Task: estimate the HISS result for a neutral germanium vacancy (VGe) (site 1 of 2) in a sheet of SnGeSe2 (calculated in a cell of 32 atoms) (remark: doubtful: the k-mesh, or the interpolation on it, may be too coarse).
Answer: electron affinity 4.70 eV

Q: What does HSE06 give for the (100) surface of Na2HgSnSe4 in I-4 (10.1 Å film)?
A: The electron affinity is 3.43 eV.

Q: What does HISS give for a tetragonal NaTaN2(110) slab in I-42d (7.5 Å thick film)?
A: The electron affinity is 2.34 eV.

Q: What does LDA give for a δ-LiAlO2(110) slab (8.2 Å thick film)?
A: The electron affinity is 2.33 eV.

Q: What does N12-SX give for a nanosheet of monoclinic RhPoAt in C2/m (2L)?
A: The electron affinity is 3.55 eV.

Task: estimate the HISS result for the (11-20) surface of CaSn2Te3 in P-3m1 (4.5 Å film).
Answer: electron affinity 2.98 eV

Task: estimate the HSE06 result for an orthorhombic UCdO4(010) slab in Cmmm (14.1 Å thick film).
Answer: electron affinity 3.93 eV

Q: What does r²SCAN+D4 give for a trigonal In3GaPAs3(11-20) slab in P3m1 (10.5 Å thick film)?
A: The electron affinity is 3.94 eV.

Q: What does HSE06 give for a cubic Mn4GeS8(001) slab in F-43m (4.6 Å thick film) (remark: doubtful)?
A: The electron affinity is 5.52 eV.

Task: estimate the r2SCAN result for a (100) slab of K2NaScF6 (roughly 12 Å in thickness, outermost F sites occupied by Cl).
Answer: electron affinity 2.98 eV

Q: What does AM05 give for a tetragonal In2Al3Sb5(100) slab in I-4m2 (6.7 Å thick film)?
A: The electron affinity is 4.54 eV.

Q: What does r2SCAN give for a monoclinic BaScAuTe3(010) slab in P21/m (13.0 Å thick film)?
A: The electron affinity is 3.54 eV.

Task: estimate the r2SCAN result for an orthorhombic Sr3SeTe2(001) slab in Immm (13.8 Å thick film).
Answer: electron affinity 2.62 eV

Task: estimate the HSEsol result for a rhombohedral KPrS2(11-20) slab in R-3m (4.1 Å thick film) (remark: doubtful: this k-mesh is coarse for a metal).
Answer: electron affinity 1.56 eV

Q: What does PBEsol give for a monoclinic CsAsF4(100) slab in C2 (19.0 Å thick film)?
A: The electron affinity is 2.22 eV.

Q: What does PBEsol give for a tetragonal BPSe4(100) slab in I-4 (11.2 Å thick film)?
A: The electron affinity is 4.19 eV.

Task: estimate the PBEsol result for a tetragonal MgCu2SiS4(100) slab in I-42m (10.8 Å thick film).
Answer: electron affinity 4.51 eV

Q: What does SG4 give for a trigonal CdZn2S2Te(11-20) slab in P3m1 (6.1 Å thick film)?
A: The electron affinity is 3.69 eV.

Task: estimate the r2SCAN result for the (010) surface of BeZn3SeTe3 in Cm (8.3 Å film).
Answer: electron affinity 3.12 eV

Q: What does HSE06 give for the (100) surface of VCu3O6 in Cmc21 (7.9 Å film)?
A: The electron affinity is 5.85 eV.

Task: estimate the r²SCAN+D4 result for an orthorhombic AgAlS2(100) slab in Pna21 (16.4 Å thick film).
Answer: electron affinity 3.94 eV

Q: What does HSE06 give for an orthorhombic CaAg2SiSe4(100) slab in I222 (7.0 Å thick film)?
A: The electron affinity is 4.23 eV.

Q: What does vdW-DF2 give for a monoclinic BaLaAgS3(010) slab in P21/m (8.5 Å thick film)?
A: The electron affinity is 3.39 eV.

Task: estimate the LDA result for a tetragonal HfZrSn2S8(100) slab in I-4m2 (12.5 Å thick film).
Answer: electron affinity 5.59 eV

Q: What does r2SCAN give for a triclinic RbSnCl2I(110) slab in P-1 (13.8 Å thick film)?
A: The electron affinity is 3.04 eV.

Q: What does r2SCAN give for a monoclinic SnGe5(010) slab in P21/m (8.2 Å film with H-terminated surfaces)?
A: The electron affinity is 3.44 eV.

Q: What does PBEsol give for a monoclinic Ga4P3Sb(010) slab in Cm (5.9 Å thick film)?
A: The electron affinity is 5.00 eV.

Task: estimate the HSE06 result for a tetragonal B3N2P(100) slab in I-4m2 (8.3 Å thick film).
Answer: electron affinity 4.09 eV

Task: estimate the r²SCAN+rVV10 result for a rhombohedral AgCuF6(10-10) slab in R-3 (6.1 Å thick film).
Answer: electron affinity 8.61 eV

Q: What does r2SCAN give for a sheet of H2P2ZrO6 in P-3 (1 layer)?
A: The electron affinity is 1.77 eV.

Q: What does r2SCAN give for a scheelite LaNbO4(101) slab (4.9 Å thick film)?
A: The electron affinity is 2.14 eV.

Task: estimate the HSE06 result for the (101) surface of Cs2SCl4Br2 in I4/mmm (11.9 Å film).
Answer: electron affinity 3.61 eV